| formula | space group | system | functional | formation energy [eV/atom] |
|---|---|---|---|---|
| Sr4SnTe2 | I-42d | no spin | r2SCAN | -1.43 |
| RbMgWN3 | Cmcm, No. 63 | - | r²SCAN+rVV10 | -0.81 |
| LaPt4Hg | F-43m, No. 216 | - | r2SCAN | -0.86 |
| Cu2MgSnTe4 | I-42m, No. 121 | - | r²SCAN+rVV10 | -0.36 |